At the MACE-MPA-0 (machine-learned potential) level, LaTaN2O in Pmc21 shows a heat of formation of -2.09 eV per atom.
At the GGA-PBEsol level, the (100) CaAg₂Ga₂ surface in P4/nmm (t_film = 4.3 Å) shows a work function Φ of 3.98 eV.
At the optB88-vdW level, a neutral Cu vacancy (site 3 of 3) in AuCu6Sn5 in P-6m2 (36-atom cell) shows a density of states N(E) averaged over approximately E_F ± 0.4 eV of 0.364 states/eV per atom.
At the HSEsol level, the (101̄0) Ti₃Ni₃GeSi₂ surface in P6̄2m (t_film = 15.8 Å) (remark: doubtful: it includes the strain energy of another functional's geometry) shows a γ_surf of 3.02 J/m².
At the r²SCAN level, Pd8Cd3Ga in P1 shows a density of states N(E) averaged over approximately E_F ± 0.4 eV of 0.344 states/eV per atom and an energy relative to the composition-weighted average of Pd₂Cd and Pd₂Ga in their C2/m forms of 1.726 meV atom⁻¹.
At the GGA-PBEsol level, the (010) surface of Sr3Ir2Ga4 in C2/m (4.5 Å film) shows a γ_surf of 0.85 J/m².
At the r2SCAN+SOC level, the (110) Pd₅Ge surface in C2/m (t_film = 13.3 Å) shows a density of states N(E) averaged over approximately E_F ± 0.2 eV of 0.571 states/eV per atom.
At the GGA-PBEsol level, a neutral Pb-on-Sn antisite in MgPbSnS3 in P3m1 (24-atom cell, from the pure elements) shows an E_f of -0.20 eV.
At the rev-vdW-DF2 level, a thin (110)-oriented layer of HfAl (thickness ~12 Å, Zr replacing the outermost Hf atoms) shows a density of states N(E) averaged over approximately E_F ± 0.2 eV of 0.903 states/eV per atom.
According to HSE06, Ba2TiTaO6 in Fm-3m (remark: doubtful) has a density of states N(E) averaged over approximately E_F ± 0.4 eV of 0.189 states/eV per atom.
At the HSE06 level, Ti₂CoNi in Amm2 (remark: doubtful: it includes the strain energy of another functional's geometry) shows a heat of formation of -0.24 eV per atom.
According to r²SCAN, MgHg₂S₃ in Cmc2₁ has a m_h* (harmonic average over directions) of 0.395 mₑ, a VRH shear modulus G of 16.64 GPa, an E_Hill of 45.61 GPa, an isotropic Poisson ratio (VRH) of 0.371, an aggregate compressional wave velocity V_P of 3.733 km/s and a polycrystalline transverse sound velocity of 1.693 km/s.
According to HISS, Pd₂Au₂Cu in C2/m has a calculated electronic band gap of 0.00 eV.
At the mBEEF level, MgBeSnPbP₄ in I4̄ shows a mean atomic volume of 22.8 A^3/atom.
At the r2SCAN+rVV10 level, a neutral missing Zn atom in V₄ZnC₂S in P6̄m2 (32-atom simulation cell) shows a density of states N(E) averaged over approximately E_F ± 0.4 eV of 0.632 states/eV per atom.
According to r²SCAN, a neutral missing Sc atom in Sc₂IrCrO₈ in Cmmm (24-atom simulation cell) (remark: doubtful) has a density of states N(E) averaged over approximately E_F ± 0.4 eV of 0.325 states/eV per atom, a spin polarization near the Fermi level of -22.70 % and a net spin magnetisation per cell of 1.012 Bohr magnetons.